DFT results

amorphous InGaZnO4 (cooled at 270 K/ps), O atom (neighbours Ga at 1.90 Å (which has 4 O), Ga at 1.95 Å (4 O), Zn at 2.09 Å (4 O), In at 2.27 Å (2 O); 2.98 Å from the defect) at an O vacancy holding one H (charge -1; as H on metal; the missing O was bonded to 2 In and 2 Zn; nearest metals Zn at 1.7 Å, Zn at 1.9 Å, In at 2.7 Å, In at 2.7 Å and Ga at 3.2 Å)
functional: r²SCAN
remark: not checked against measurements; a learned potential made the glass; metals trap two of the electrons, and in HSE06 such forms are almost never as stable as charge +1; includes a lasting rearrangement of the glass; without the cell's charged background, about 0.2 eV higher per unit of positive charge; with the core hole its sign may differ
initial-state oxygen 1s core-electron binding energy minus its mean value in the film without defects: 0.70 eV
initial-state O 1s core-level shift (CLS) from the same atom's binding energy in the pristine structure: 0.77 eV